{"compound": "tetragonal MgMoPt6", "space_group": "#123", "method": "r2SCAN meta-GGA", "d_NN(Mo–Pt) [Å]": 2.74, "d_NN(Pt–Pt) [Å]": 2.74, "d_NN(Mg–Pt) [Å]": 2.78}
{"compound": "tetragonal Ti3PdAl4", "space_group": "#123", "method": "r2SCAN meta-GGA", "d_NN(Pd–Al) [Å]": 2.64, "d_NN(Ti–Al) [Å]": 2.80}
{"compound": "tetragonal Sr2AlMoO6", "space_group": "#139", "method": "r²SCAN+U", "d_NN(Mo–O) [Å]": 1.90, "d_NN(Al–O) [Å]": 1.91, "d_NN(Sr–O) [Å]": 2.73}
{"compound": "tetragonal Ni2AgGa2", "space_group": "#127", "method": "r2SCAN meta-GGA", "d_NN(Ni–Ga) [Å]": 2.45, "d_NN(Ag–Ga) [Å]": 2.67}
{"compound": "monoclinic Rb2CdSbH", "space_group": "#11", "method": "r²SCAN+rVV10", "d_NN(Cd–H) [Å]": 1.87, "d_NN(Cd–Sb) [Å]": 2.78, "d_NN(Rb–H) [Å]": 2.91}
{"compound": "Mg14ZnNiO16", "space_group": "Pmmm", "method": "r²SCAN+U", "d_NN(Mg–O) [Å]": 2.08, "d_NN(Ni–O) [Å]": 2.09, "d_NN(Zn–O) [Å]": 2.10}
{"compound": "monoclinic Tl2MoF5", "space_group": "#15", "method": "r²SCAN+U", "d_NN(Mo–F) [Å]": 2.05, "d_NN(Tl–F) [Å]": 2.67}
{"compound": "rhombohedral Rb4Ac3PuTe8", "space_group": "#166", "method": "r²SCAN+rVV10", "d_NN(Pu–Te) [Å]": 3.21, "d_NN(Ac–Te) [Å]": 3.33, "d_NN(Rb–Te) [Å]": 3.64}
{"compound": "orthorhombic MgAg2Ga4", "space_group": "#44", "method": "r2SCAN meta-GGA", "d_NN(Ga–Ga) [Å]": 2.56, "d_NN(Ag–Ag) [Å]": 2.73, "d_NN(Mg–Ag) [Å]": 2.83}
{"compound": "monoclinic BiCu2RuO6", "space_group": "#15", "method": "r2SCAN meta-GGA", "d_NN(Cu–O) [Å]": 1.87, "d_NN(Ru–O) [Å]": 1.92, "d_NN(Bi–O) [Å]": 2.13}
{"compound": "orthorhombic Ca2Zn3Ga", "space_group": "#69", "method": "r2SCAN meta-GGA", "d_NN(Zn–Ga) [Å]": 2.55, "d_NN(Ca–Zn) [Å]": 3.17}
{"compound": "tetragonal OsOCl3", "space_group": "#136", "method": "r²SCAN+rVV10", "d_NN(Os–O) [Å]": 1.85, "d_NN(Os–Cl) [Å]": 2.25}
{"compound": "tetragonal CaTi2Pt2", "space_group": "#139", "method": "r2SCAN meta-GGA", "d_NN(Ti–Pt) [Å]": 2.55, "d_NN(Ca–Pt) [Å]": 3.36}
{"compound": "rhombohedral Sn3As2Te6", "space_group": "#166", "method": "r²SCAN+rVV10", "d_NN(As–Te) [Å]": 2.86, "d_NN(Sn–Te) [Å]": 3.09}
{"compound": "monoclinic Y2BeAlBO7", "space_group": "#4", "method": "r2SCAN meta-GGA", "d_NN(B–O) [Å]": 1.44, "d_NN(Be–O) [Å]": 1.58, "d_NN(Al–O) [Å]": 1.73, "d_NN(Y–O) [Å]": 2.28}
{"compound": "triclinic C8H20Cu4N2O18P4", "space_group": "#2", "method": "r²SCAN+rVV10", "d_NN(H–O) [Å]": 0.97, "d_NN(H–C) [Å]": 1.08, "d_NN(N–C) [Å]": 1.33, "d_NN(C–O) [Å]": 1.45, "d_NN(P–O) [Å]": 1.51, "d_NN(Cu–O) [Å]": 1.92}
{"compound": "trigonal Cs3CeCu2Cl9", "space_group": "#164", "method": "r²SCAN+rVV10", "d_NN(Cu–Cl) [Å]": 2.40, "d_NN(Ce–Cl) [Å]": 2.70, "d_NN(Cs–Cl) [Å]": 3.54}
{"compound": "monoclinic Sc3Rh7P4", "space_group": "#12", "method": "r2SCAN meta-GGA", "d_NN(Rh–P) [Å]": 2.26, "d_NN(Sc–P) [Å]": 2.74, "d_NN(Sc–Rh) [Å]": 2.79}
{"compound": "orthorhombic Sr2ZnSnS5", "space_group": "#36", "method": "r2SCAN meta-GGA", "d_NN(Zn–S) [Å]": 2.25, "d_NN(Sn–S) [Å]": 2.49, "d_NN(Sr–S) [Å]": 2.93}
{"compound": "tetragonal SrZrRh", "space_group": "#129", "method": "r2SCAN meta-GGA", "d_NN(Zr–Rh) [Å]": 2.67, "d_NN(Sr–Rh) [Å]": 3.50}
{"compound": "rhombohedral Na4LiCe3S8", "space_group": "#166", "method": "r2SCAN meta-GGA", "d_NN(Ce–S) [Å]": 2.75, "d_NN(Li–S) [Å]": 2.81, "d_NN(Na–S) [Å]": 2.90}
{"compound": "Ba5PdAg", "space_group": "P21/m", "method": "r2SCAN meta-GGA", "d_NN(Ba–Pd) [Å]": 3.15, "d_NN(Ba–Ag) [Å]": 3.39}
{"compound": "cubic Mg8Sn4Bi", "space_group": "#221", "method": "r2SCAN meta-GGA", "d_NN(Mg–Sn) [Å]": 2.94, "d_NN(Mg–Bi) [Å]": 3.10}
{"compound": "Sr5O(PO4)3", "space_group": "P63/m", "method": "r2SCAN meta-GGA", "d_NN(P–O) [Å]": 1.54, "d_NN(Sr–O) [Å]": 2.48}